Simulation summary

Compound	Symmetry	Case	Theory	Work function [eV]
LaHg2	P6/mmm	(11-20) surface, 10.0 Å film	r²SCAN	3.90
Ga5Rh6Sc	Cmmm, No. 65	(010) face, film thickness 6.4 Å	HSE06	4.67